Simulation summary

DFT (PBEsol) gives the (110) surface of Sc3Rh2Pt [P4/mmm, tetragonal] (slab thickness = 9.1 Å) a surface energy of 1.61 J/m².
DFT (PBEsol) gives the (001) surface of PtBiSb [P213, cubic] (slab thickness = 13.2 Å) a surface energy of 0.76 J/m².
HSE06 hybrid DFT gives the (001) surface of Hf4TiN5 [I4/m, tetragonal] (slab thickness = 8.9 Å) (remark: doubtful: it includes the strain energy of another functional's geometry) a surface energy of 1.56 J/m².
HSE06 hybrid DFT gives the (110) surface of InGa4Al [C2/m] (11.8 Å film) (remark: doubtful: it includes the strain energy of another functional's geometry) a surface energy of 0.51 J/m².
DFT-LDA predicts that the (11-20) surface of Al2BP2As [P3m1, trigonal] (slab thickness = 7.4 Å) (remark: doubtful: it includes the strain energy of another functional's geometry) has a surface energy of 0.96 J/m².
DFT-LDA predicts that the (110) surface of Cd2OS [I-42d, tetragonal] (slab thickness = 7.7 Å) (remark: doubtful: it includes the strain energy of another functional's geometry) has a surface energy of 0.65 J/m².
DFT (PBEsol) predicts that the (10-10) surface of NiAs-type NiPo (slab thickness = 3.6 Å) has a surface energy of 0.64 J/m².
HSE06 hybrid DFT predicts that the (010) surface of TiV2C2 [Immm, orthorhombic] (slab thickness = 6.0 Å) (remark: doubtful: it includes the strain energy of another functional's geometry) has a surface energy of 2.41 J/m².
r2SCAN meta-GGA predicts that the (010) surface of Ba2CN2Br2 [C2/m, monoclinic] (slab thickness = 6.9 Å) has a surface energy of 0.37 J/m².
DFT (PBEsol) predicts that the (11-20) surface of FeCo2Ni2 [R3m, rhombohedral] (slab thickness = 4.9 Å) has a surface energy of 2.76 J/m².
r2SCAN meta-GGA predicts that the (100) surface of Sn5SSe4 [C2/m, monoclinic] (slab thickness = 12.1 Å) (remark: doubtful: the cells may differ in a second way, such as a distortion that only some of them made, so their differences needn't come from the stated change) has a surface energy of 0.11 J/m².
HSE06 hybrid DFT gives the (100) surface of Na2HgSnSe4 [I-4, tetragonal] (slab thickness = 6.7 Å) a surface energy of 0.20 J/m².
HSE06 hybrid DFT gives the (001) surface of ScGe3 [Cmcm, orthorhombic] (slab thickness = 5.7 Å) (remark: doubtful: it includes the strain energy of another functional's geometry) a surface energy of 1.17 J/m².
HSE06 hybrid DFT predicts that the (010) surface of SrBiO2Br [P21/m, monoclinic] (slab thickness = 10.6 Å) has a surface energy of 0.47 J/m².
BEEF-vdW predicts that the (001) surface of Zr5S2 [C2/c, monoclinic] (slab thickness = 6.4 Å) (remark: doubtful: it includes the strain energy of another functional's geometry) has a surface energy of 1.57 J/m².
DFT-LDA gives the (11-20) surface of InAl3As2Sb2 [R3m, rhombohedral] (slab thickness = 10.6 Å) (remark: doubtful: it includes the strain energy of another functional's geometry) a surface energy of 0.69 J/m².
HSE06 hybrid DFT gives the (010) surface of Ba2SrIn2As4 [C2/m, monoclinic] (slab thickness = 6.5 Å) (remark: doubtful: it includes the strain energy of another functional's geometry) a surface energy of 0.62 J/m².
r2SCAN meta-GGA predicts that the (010) surface of Li2ZrO3 [Cmmm] (19.0 Å film) has a surface energy of 0.66 J/m².
PET-OMat-S (machine-learned potential) predicts that the (010) surface of MnRh3Pt [P21/m, monoclinic] (slab thickness = 3.8 Å) (remark: not the ground state) has a surface energy of 2.28 J/m².
DFT-LDA gives the (11-20) surface of CuInS2 [R3m, rhombohedral] (slab thickness = 7.8 Å) (remark: doubtful: it includes the strain energy of another functional's geometry) a surface energy of 0.52 J/m².
rMS-RPBEl predicts that the (11-20) surface of C40 VSi2 [P6422] (9.8 Å film) (remark: doubtful: it includes the strain energy of another functional's geometry) has a surface energy of 2.31 J/m².
PET-MAD-S 1.6 (machine-learned potential) predicts that the (001) surface of MgS2 [Pa-3] (9.1 Å film) has a surface energy of 0.47 J/m².
HSE06 hybrid DFT gives the (10-10) surface of CaMgCu [P-62m, hexagonal] (slab thickness = 19.5 Å) (remark: doubtful: it includes the strain energy of another functional's geometry) a surface energy of 0.77 J/m².
PET-MAD-S 1.6 (machine-learned potential) predicts that the (100) surface of Mg2HgZn2Se5 [I-4m2, tetragonal] (slab thickness = 6.2 Å) has a surface energy of 0.47 J/m².
r2SCAN+rVV10 gives the (100) surface of MoIr2Co [I4/mmm, tetragonal] (slab thickness = 3.8 Å) (remark: doubtful: it includes the strain energy of another functional's geometry) a surface energy of 3.47 J/m².
vdW-DF2 gives the (11-20) surface of Mg2Cd2S3Te [P3m1, trigonal] (slab thickness = 10.5 Å) (remark: doubtful: it includes the strain energy of another functional's geometry) a surface energy of 0.33 J/m².
DFT-LDA gives the (10-10) surface of ScRuIn [P-62m, hexagonal] (slab thickness = 17.5 Å) (remark: doubtful: it includes the strain energy of another functional's geometry) a surface energy of 1.69 J/m².
N12 predicts that the (110) surface of Pb6S5 [C2/m, monoclinic] (slab thickness = 5.9 Å) (remark: doubtful: it includes the strain energy of another functional's geometry) has a surface energy of 0.21 J/m².
HSE06 hybrid DFT gives the (100) surface of Fe5Sn [C2/m, monoclinic] (slab thickness = 14.3 Å) (remark: doubtful: it includes the strain energy of another functional's geometry) a surface energy of 1.89 J/m².
HISS gives the (110) surface of MgPt8 [I4/mmm] (11.7 Å film) (remark: doubtful: it includes the strain energy of another functional's geometry) a surface energy of 2.03 J/m².
AM05 predicts that the (010) surface of Sc2Ni2Si [C2/c, monoclinic] (slab thickness = 10.0 Å) (remark: doubtful: it includes the strain energy of another functional's geometry) has a surface energy of 2.01 J/m².
SevenNet-l3i5 (machine-learned potential) predicts that the (001) surface of AuSb [Pnma] (11.2 Å film) has a surface energy of 0.22 J/m².